- vanadium ruthenium silicide V3Ru4Si in R-3m, (01-15) slab: r2SCAN meta-GGA surface energy γ 2.60 J/m2
- MnPd2 in Pnma, (010) surface: r2SCAN meta-GGA surface energy γ 1.69 J/m2
- B2CRe2Sc2 (31-2) in C2/m: r2SCAN meta-GGA surface energy γ 2.11 J/m2
- tin iridium telluride SnIrTe in P21/c, (100) slab: r2SCAN meta-GGA surface energy γ 0.78 J/m2
- GeN2Y3 (10-11) in P63/mmc: r2SCAN+rVV10 surface energy γ 1.55 J/m2
- Cs4S4Si (221) in P42/nmc: r2SCAN meta-GGA surface energy γ 0.21 J/m2
- copper palladium sulfide CuPdS2 in P42/mmc, (100) slab: r2SCAN meta-GGA surface energy γ 0.60 J/m2
- sodium zinc gallium selenide NaZn2GaSe4 in I-4, (102) slab: r2SCAN+rVV10 surface energy γ 0.43 J/m2